{"formula": "AlN(0001) fully covered by NH2 and NH3 in a 3:1 ratio, one per top Al site", "case": "reaction Mo(cht)(CO)3 → Mo(cht)(CO)2* + CO (Mo(cht)(CO)3 = tricarbonyl(cycloheptatriene)molybdenum), 1.00 nm² of surface per supercell", "xc": "HSE06-D3(BJ)//r2SCAN+rVV10", "remark": "not checked against measurements; the polar slab has an unscreened field", "reaction energy (from the separated reactants to the adsorbed products) [eV]": 0.47, "reaction energy (from the separated reactants to the separated products) [eV]": 0.69, "desorption energy of the gaseous product [eV]": 0.22}
{"formula": "InGaZnO4 in a low-density amorphous state at 5.24 g/cm³", "case": "Zn atom (bonded to 4 O; 3.59 Å from the defect) at an O vacancy holding one H (charge +1; as H on metal; the missing O was bonded to 2 Ga and 1 Zn; nearest metals Ga at 1.8 Å, Zn at 2.0 Å, Ga at 2.7 Å, Zn at 3.1 Å and Zn at 3.6 Å)", "xc": "HSE06 on r2SCAN geometries", "remark": "such values missed their lab check; a learned potential made the glass", "quadrupole coupling C_Q of ⁶⁷Zn [MHz]": -17.0}
{"formula": "clean GaN(000-1) with a 2×2 Ga-adatom reconstruction", "case": "reaction SiH4(g) → SiH3* + H* (dissociative adsorption; SiH3 goes to the Ga adatom and H to the N rest atom) at an adatom and the nearest rest atom (bare Ga and bare N), slab model with a 1.05 nm² lateral cell", "xc": "r2SCAN+rVV10", "Bader charge of the reacting N atom at the transition state [e]": -1.57, "Bader charge of the reacting Ga atom at the transition state [e]": 1.54, "Bader charge of the reacting Si atom at the transition state [e]": 2.15, "Bader charge of the reacting H atom at the transition state [e]": -0.15}
{"formula": "H-covered GaN(0001)", "case": "neutral Be atom on Ga's site, H on three top atoms in four, 1.05 nm² cell", "xc": "r2SCAN+rVV10", "remark": "the polar slab has an unscreened field", "Bader charge of the Be atom (in the top atomic layer (a covered site)) [e]": 1.72, "Bader charge of the Be atom (in the top atomic layer (a threefold site)) [e]": 1.73, "Bader charge of the Be atom (in the third atomic layer) [e]": 1.73, "Bader charge of the Be atom (in the fifth atomic layer) [e]": 1.73}
{"formula": "Al(CH2CHCH2)(N(CH3)2)* → Al(CH2CHCH2)* + N(CH3)2* on Al/Ni-terminated NiAl(110)", "xc": "RPBE//rev-vdW-DF2", "remark": "this method puts whole depositions too far uphill", "reaction energy (each species adsorbed separately) [eV]": 0.71}
{"formula": "oxidation of the In–As bond in In(OH)2(H2O)-AsH2 (a cluster model of InAs) by aqueous H2O2 in the presence of H3O⁺", "case": "+3 explicit H2O, [preassociated etchant] = 1 M, stepwise oxidation", "xc": "ωB97M-V/SMD//B3LYP-D4", "remark": "this method missed its lab check; probably too high, as this functional overestimates saddles with a long O-O bond; includes the metal's uptake of water; the metal may hold too few waters", "Gibbs energy of the first transition state relative to the separated reactants (As-O forms, O-O breaks and 2 H transfers, 25 °C) [kJ/mol]": 67.8}
{"formula": "the reactant complex of the gas-phase oxidative addition Rh(acac) + SiH2Cl2 → RhH(SiHCl2)(acac)", "case": "triplet; acac: acetylacetonate", "xc": "ωB97X-D3(BJ)", "remark": "a ground state's spin is unsure", "entropy at 298 K and 1 bar relative to the separated reactants [J/(mol K)]": -167.3}
{"formula": "the reaction CO2* → CO* + O* on Mo(110)", "xc": "r2SCAN+rVV10//rev-vdW-DF2", "remark": "the same calculation in rev-vdW-DF2 missed its lab check", "activation barrier from the adsorbed reactant [eV]": 0.30, "energy of the transition state relative to the gas-phase reactant [eV]": -1.47}
{"formula": "dimerized (100) face of Si0.5Ge0.5, each dimer carrying OH on its silicon atom and H on its germanium atom, with the OH groups zigzagging from side to side along the row", "case": "surface Si atom (bonded to O, Si and Ge, and to O of the adsorbate; 1.4 Å below the adsorbate-free surface's top heavy atom) beside reacted acetylacetone (enol) (inserted into a surface Ge-Si bond), θ = 0.82 nm⁻²", "xc": "HSE06 ΔSCF on r2SCAN+rVV10 geometries", "remark": "one random arrangement of the alloy; other products may be lower", "core-level Si 2p3/2 binding energy (from the vacuum level of the adsorbate-free surface, calibrated to one measured line) [eV]": 105.45, "core-level Si 2p3/2 binding-energy shift (relative to the substrate's own line) [eV]": 1.71}
{"formula": "interstitial hydrogen close to the interface between Al2O3 and GaN(0001)", "case": "in a-Al2O3, 3.7 Å from interface 1 with the Ga face (0001) of GaN, relaxed with 1 O bond(s) at charge +1 and 1 Al bond(s) at charge -1", "xc": "DFT (r2SCAN)", "remark": "one site in one model; its depth differs with its charge; the same calculation in HSE06 missed its lab check", "transition level above valence band of GaN (+1/-1) [eV]": 2.19}
{"formula": "supported cluster of 5 aluminum atoms on bare β-Mo2N(001)", "case": "most stable cluster geometry obtained, surface reaction not included", "xc": "DFT (PBEsol)", "remark": "the same calculation in r2SCAN+rVV10 missed its lab check", "binding energy per atom against isolated adatoms (positive if bound) [eV]": 0.20, "energy to detach one atom as an isolated adatom [eV]": 0.30, "energy per atom relative to the bulk metal [eV]": -0.55, "binding energy per atom against free atoms (positive if bound) [eV]": 4.36, "energy to split into adsorbed clusters of 3 and 2 atoms [eV]": 0.56}
{"formula": "bare Rh(111)", "case": "N atom (in C2CoNO3; bonded to O and Co) of reacted Co(CO)3(NO) (split into C2CoNO3 (on Rh) and CO (on Rh)), coverage 1.01 per nm²", "xc": "PBEsol ΔSCF on r2SCAN+rVV10 geometries", "remark": "its lab check passed, but had no case like this; other products may be lower", "core-level N 1s binding energy (from the Fermi level, calibrated to one measured line) [eV]": 400.22}
{"formula": "dissociative electron attachment to gas-phase WFCl5 yielding Cl⁻ and WFCl4", "xc": "r2SCAN-D4//ωB97X-D3(BJ)", "remark": "not checked against measurements", "thermochemical threshold energy at 0 K [eV]": -1.00}
{"formula": "6-atom cobalt cluster on the (0001) surface of cobalt", "case": "most stable cluster geometry obtained, surface reaction not included", "xc": "RPBE", "remark": "the same calculation in r2SCAN+rVV10 missed its lab check; a larger cell may hold a lower, longer shape", "binding energy per atom against isolated adatoms (positive if bound) [eV]": 0.43, "energy to detach one atom as an isolated adatom [eV]": 0.72, "energy per atom relative to the bulk metal [eV]": 0.56, "binding energy per atom against free atoms (positive if bound) [eV]": 3.79, "energy to split into adsorbed clusters of 4 and 2 atoms [eV]": 1.22, "energy to split into adsorbed clusters of 3 and 3 atoms [eV]": 1.18}
{"formula": "one S atom on free-standing pristine monolayer 1H-WS2", "case": "at the transition state for passing through", "xc": "r2SCAN+rVV10", "remark": "bonds of the sheet break open; the guest pulls one of the sheet's atoms from its place; changing places with one of the sheet's atoms may be far easier; changing places with one of the sheet's atoms is probably far easier", "distance from the sheet's mid-plane [Å]": 0.00, "Bader charge of S [e]": -0.55, "magnetic moment in the PAW sphere of S [μB]": 0.00, "shortest distance from the guest S to the sheet's S [Å]": 2.22, "shortest distance from the guest S to the sheet's W [Å]": 2.23, "largest displacement of an atom of the sheet [Å]": 0.76}
{"formula": "neutral O atom interacting with a neutral Ne atom in vacuum", "case": "pair energy minus the sum of the isolated-atom energies, lowest state found", "xc": "scalar-relativistic r2SCAN", "remark": "not checked against measurements", "interaction energy (0.7 Å apart) [eV]": 65.55, "interaction energy (0.8 Å apart) [eV]": 37.67, "interaction energy (0.9 Å apart) [eV]": 22.51, "interaction energy (1 Å apart) [eV]": 14.07, "interaction energy (1.1 Å apart) [eV]": 9.235, "interaction energy (1.2 Å apart) [eV]": 6.405}
{"formula": "gaseous GaCl2(SMe)", "case": "name: dichloro(methanethiolato)gallium", "xc": "binary-encounter-Bethe (BEB) theory on Hartree-Fock orbitals with an ωB97M-V threshold", "remark": "not checked against measurements", "peak total electron-impact ionization cross section [Å²]": 14.8, "electron energy at the peak of the ionization cross section [eV]": 71}
{"formula": "gaseous TaF3Cl2", "case": "name: dichlorotrifluorotantalum", "xc": "CCSD(T)//ωB97X-D3(BJ)", "remark": "not checked against measurements", "vertical ionization energy [eV]": 12.73, "adiabatic ionization energy [eV]": 11.04, "vertical electron affinity [eV]": 1.16, "adiabatic electron affinity [eV]": 1.95, "anion vertical detachment energy [eV]": 2.54}
{"formula": "bare (110) face of tungsten", "case": "reaction Hf(NEtMe)4 → C12H31HfN4* + H* (by C-H scission; Hf(NEtMe)4 = tetrakis(ethylmethylamido)hafnium) at a full inhibitor layer of acetylacetone (enol) (bound by Hacac → C5H7O2* + ½ H2; 2.7 per nm²), 1.48 nm² of surface per supercell", "xc": "optB88-vdW//r2SCAN+rVV10", "remark": "not checked against measurements", "transition-state energy (relative to the separated reactants) [eV]": 1.14, "activation barrier (from the adsorbed state) [eV]": 2.23, "shift of the transition-state energy by the inhibitor (inhibited less uninhibited surface, each at its best site) [eV]": 3.86}
{"formula": "hydroxylated monoclinic ZrO2(-111), with 4.5 bridging OH per nm²", "case": "reaction O-H* + SiMe2(NMe2)2 → O-SiMe2(NMe2)* + HNMe2 (SiMe2(NMe2)2 = bis(dimethylamino)dimethylsilane), 1.33 nm² cell, gas at 10 Pa", "xc": "transition-state theory on HSE06-D3(BJ)//r2SCAN+rVV10", "remark": "not checked against measurements", "Arrhenius activation energy of desorption of the gaseous product (250 °C) [eV]": 0.38, "log10 of the rate constant of desorption of the gaseous product in s⁻¹ (250 °C)": 12.6}
{"formula": "4H-SiC (P63mc) with P on 6.25% of the Si sites (3.0×10²¹ cm⁻³)", "case": "periodic array of neutral dopants, site beside 4 C (quasi-cubic), at the undoped r2SCAN lattice, site symmetry 3m, no spin-orbit coupling", "xc": "HSE06 on r2SCAN geometries", "remark": "not checked against measurements; another form is close in energy, and other methods may prefer it", "Fermi level above the conduction band edge (undoped host with as many electrons in rigid bands) [eV]": 0.547, "density of states at the Fermi level (undoped host with as many electrons in rigid bands) [per eV per cm³]": 1.1e+22}
{"formula": "amorphous indium zinc oxide with an atomic In:Zn ratio of 1:3", "case": "Zn atom (bonded to 4 O; 3.10 Å from the defect) at an O vacancy holding one H (charge -1; as H on metal; the missing O was bonded to 2 In and 2 Zn; nearest metals Zn at 1.8 Å, In at 2.0 Å, In at 2.3 Å, Zn at 2.4 Å and Zn at 3.3 Å)", "xc": "HSE06 on r2SCAN geometries", "remark": "such values missed their lab check; a learned potential made the glass; it may ionize in a larger cell; metals trap two of the electrons, and in HSE06 such forms are almost never as stable as charge +1", "quadrupole coupling C_Q of ⁶⁷Zn [MHz]": 17.8}
{"formula": "gas-phase reaction CH3CH2CH3 → CH3CHCH3 + H", "xc": "PBE0-D3(BJ)", "remark": "not checked against measurements", "reaction enthalpy at 298 K [kJ/mol]": 391.8, "reaction entropy at 298 K and 1 bar [J/(mol K)]": 133}
{"formula": "an O vacancy in amorphous In-Ga oxide (In:Ga = 2:1)", "case": "Fermi level at the conduction band minimum, against ½O2", "xc": "hybrid DFT (HSE06)", "remark": "a learned potential made the glass; not checked against measurements", "standard deviation over samples of the lowest formation energy plus long-range migration barrier (charge +2) [eV]": 0.34}